Calculated properties

| formula | symmetry | case | method | remark | result |
|---|---|---|---|---|---|
| Ge(110), with one H on each top Ge atom, after adsorbing 2.2 HCl per nm² | - | 1.36 nm² cell | rev-vdW-DF2//r²SCAN+rVV10 | a rebuilt layer, which a real surface needn't reach; r2SCAN+rVV10 missed its lab check on level shifts | vacuum level shift relative to the unmodified surface, referenced to the electrostatic potential deep in the slab 0.54 eV |
| the gas-phase oxidative addition MoBr4 + CH3OH → MoH(CH3O)Br4 | - | - | PBE0-D3(BJ)//ωB97X-D3(BJ) | the same calculation in ωB97M-V missed its lab check on activation energies; spin-contaminated | ΔH‡ (298 K, singlet path, vs. separated reactants) 184.4 kJ/mol |
| Al7BN8 | #8 | substitutional Er impurity at the Al site, ordered alloy, Wyckoff position 4b, coordinated by 4 N at an average distance of 1.90 Å | r²SCAN | this charge state isn't settled | Bader charge of the Er atom in charge state +3 1.97 e; Bader charge of the Er atom in charge state -2 1.69 e |
| diamond cubic Si | #227 | complex of Te on a lattice site and Pt on a lattice site, total magnetization (μB): 1 for q = +1, 0 for q = 0 | HSE | the spin is unsure; from an extrapolated curve; such barriers missed their lab check, and real ones can be far lower | hole capture barrier Eb (classical, CCD, initial charge state q = 0) 0.31 eV |
| amorphous 1:3:2 indium-gallium-zinc oxide | - | Zn atom (bonded to 4 O; 2.77 Å from the defect) at interstitial H (charge -1; as a hydroxyl; nearest metals Ga at 2.4 Å, Ga at 2.7 Å, Ga at 2.7 Å, In at 2.7 Å and In at 2.8 Å) | r²SCAN | such values missed their lab check; a learned potential made the glass; metals trap two of the electrons, and in HSE06 such forms are almost never as stable as charge +1 | QCC C_Q for Zn-67 16.9 MHz; quadrupolar asymmetry parameter ηQ 0.13 |
| Si2CN4 | #41 | substitutional Sb impurity at the C site, using elemental reference phases for the atomic chemical potentials | HSE | not checked against measurements | formation energy with the Fermi level at midgap 3.25 eV; most stable charge state with the Fermi level at midgap -1 e; defect formation energy at the valence band maximum (q = +1) 3.49 eV; defect formation energy at the valence band maximum (q = 0) 4.17 eV; defect formation energy at the valence band maximum (q = -1) 6.14 eV; defect formation energy at the valence band maximum (q = -2) 11.10 eV |
| O dangling bond (backed by one Si) with added F near the interface of SiO2 on Si0.75Ge0.25(001) strained to Si | - | a-SiO2 side of interface 1, d = 5.4 Å | HSE | one site in one model; one charge is only metastable; a lower structure may be missing; the passivant doesn't stay bonded at the defect; the defect moves or rebonds away from this site; this method missed its lab check | Et − Ev (0/-1), Si0.75Ge0.25 -0.81 eV; Et − Ev (-1/-2), Si0.75Ge0.25 1.15 eV |
| elementary step SiH2Cl2* → SiHCl2* + H* on tetragonal WSi2(112) (Si termination) with CO pre-adsorbed at 9.6 per nm² | - | supercell area of 1.24 nm² | r²SCAN+rVV10//rev-vdW-DF2 | the same calculation in rev-vdW-DF2 missed its lab check on clean surfaces' barriers; the surface itself rearranges; the layer rearranges into a lower form than its reference; the layer has a lower arrangement that the search missed; counts from the reactant's rearranged layer; the top may be too high, as its layer is in a higher form than the reactant's; the search may have missed a lower arrangement of the layer; may include a further rebuilding of the surface; the layer is metastable; only an estimate, as no saddle converged | activation energy from the adsorbed reactant 1.74 eV |
| reaction SiH3N(CH3)2* → N(CH3)2* + SiH3* on Si-terminated C54-TiSi2(111) precovered with 3.7 N(CH3)2 per nm² | - | supercell area of 1.36 nm² | optB88-vdW//rev-vdW-DF2 | the same calculation in rev-vdW-DF2 missed its lab check on clean surfaces' barriers; an adsorbed state may be short-lived; it may split as it lands; the layer rearranges into a higher form than its reference, and a lower one may exist; the barrier may be far too high, as the top wasn't joined to the reactant; no saddle, as the path falls straight to the products | Ea along the proposed path (from the adsorbed reactant) 1.11 eV |
| 2H-WS2 | P63/mmc | Mo on W's site next to interstitial H, 2H polytype, at the measured lattice, charge +1, Cs symmetry, local vibrational mode: the 4th highest of 5, mostly of atoms other than the defect's H, in a phonon gap | r²SCAN | - | squared amplitude of the normalized mass-weighted eigenvector on a Mo atom close to the defect 0.21; squared amplitude of the normalized mass-weighted eigenvector on a W atom 1.85 Å from the defect H, largest of 3 such values 0.17; mode KE fraction on one W at 1.85 Å from defect H (2nd highest of 3 values) 0.13; mode KE fraction on one W at 1.85 Å from defect H (3rd highest of 3 values) 0.11; squared amplitude of the normalized mass-weighted eigenvector on a W atom close to the defect 0.04 |
| the aqueous oxidation of the Si-B bond of Si(OH)3-BH3⁻ (a cluster model of boron-doped silicon) by H2O2 | - | 3 further explicit waters, etchant at 1 mol/L, an alternative to the lowest path found, multistep oxidation | DLPNO-CCSD(T)/CBS//B3LYP-D4 plus ωB97M-V/SMD solvation | this method missed its lab check | ΔG‡(25 °C, largest rise from reactants or any earlier minimum) 142.3 kJ/mol |
| Pt2Al3 | #164 | unsupported 1.17-nm-thick nanosheet with (10-10) faces, made, 10 atomic layers, Al-terminated on both sides, T = 300 K, transport along [0001] | r²SCAN | not checked against measurements | ballistic conductance per unit width at E − EF = -0.2 eV 3.04 G₀/nm; ballistic conductance per unit width at E − EF = -0.1 eV 3.16 G₀/nm; ballistic conductance per unit width at E − EF = +0.1 eV 3.49 G₀/nm; ballistic conductance per unit width at E − EF = +0.2 eV 3.50 G₀/nm |
| substrate-free Hf0.5Zr0.5O2 film 8 cation layers thick, cut parallel to the (011) plane of the monoclinic P21/c crystal | - | alternating planes of hafnium and zirconium, uptake of 3 NH3 per 38 Å² cell on each face | r²SCAN+rVV10 | not checked against measurements; sensitive to the arrangement of H | effective coordination number in cation layer 7, counted from the surface with the higher vacuum level 6.7; effective coordination number in cation layer 8, counted from the surface with the higher vacuum level 6.6 |
| amorphous In-Ga-Zn oxide (In:Ga:Zn = 5:1:6) | - | O atom (bonded to 4 In; to 3 In without the defect; 3.47 Å from the defect) at an O vacancy with one H 3.7 Å away (charge -1; as H on metal; the missing O was bonded to 2 In and 2 Zn; the metals nearest to the vacant site are Zn at 1.8 Å, In at 2.0 Å, Zn at 2.3 Å, In at 2.7 Å and In at 3.4 Å) | LAK on r²SCAN geometries | such values missed their lab check; a learned potential made the glass; it may ionize in a larger cell; metals trap two of the electrons, and in HSE06 such forms are almost never as stable as charge +1 | ¹⁷O C_Q 2.58 MHz |
| Ti2CN | #141 | B interstitial, most stable site, B next to 1 N and 2 C and 1 Ti, B taken from B2H6 with release of H2 | RPBE on rescaled r²SCAN geometries | not checked against measurements | solution energy without ZPE correction 3.39 eV; zero-point-corrected dissolution energy (zero-point term from r²SCAN) 3.11 eV |
| bare Rh(111) | - | C atom (in C2H5N; bonded to 3 H and N) of the adsorbed product of the step NMe2* → MeN=CH2* + H* (earlier: NMe2 is adsorbed alone), coverage 1.01 per nm² | PBEsol ΔSCF on r²SCAN+rVV10 geometries | its lab check passed, but had no case like this; the product may have lower forms | C 1s core-level binding energy relative to EF (calibrated against one experimental peak) 284.96 eV |